At the PBE level, the (001) surface of MoGeSi (Cmcm) (9.3 Å film) shows an E_surf of 1.85 J m⁻².
According to PBE+D3, a (010)-oriented surface of SnGe2N4 (P21/m) (6.4 Å thick film) has an electron affinity χ of 5.53 eV.
According to PET-OMAD-S+D3(BJ) (machine-learned potential), Al5InP6 (Cm) has a bulk modulus K of 84 GPa.
At the PBEsol level, the (100) surface of Mn2FeGe (Ama2) (6.2 Å film) (remark: doubtful) shows a magnetic moment per atom of 1.03 Bohr magnetons per atom.
According to PET-OMat-S (machine-learned potential), Sc on the Zr site in C15 ZrV2 (Fd-3m) (substitution level 1/8) has a substitution energy of 0.67 eV.
At the PBE level, a (111)-oriented surface of fcc gold (4.7 Å thick film) shows a density of states N(E) averaged over approximately EF ± 0.2 eV of 0.300 states/eV per atom.
According to PBE+D3(BJ), Sb substituting for As in Al4P3As (R3m) (1 in 4) has a substitution energy of 1.18 eV.
According to PBE+D3(BJ), BaBiO2Br (I4mm) has a heat of formation of -2.03 eV per atom.
According to PBEsol, the (10-10) surface of TiNbAlC (P-3m1) (8.0 Å film) has an E_surf of 2.94 J m⁻².
At the r2SCAN+rVV10 level, a (100)-oriented surface of HfSnO4 (C2/m) (10.5 Å thick film) (remark: doubtful: it includes the strain energy of another functional's geometry) shows an E_surf of 1.58 J m⁻².
At the HSE06 level, a film with its surfaces parallel to the (110) planes of cesium hexachlorotungstate(IV) (~7 Å thick, outermost Cl replaced by I) shows an ionization potential of 4.81 eV.
At the HSE06@PBE level, Al2CS (P3m1) shows a calculated largest gap near EF of 2.672 eV and a calculated HOMO-LUMO gap of 2.672 eV.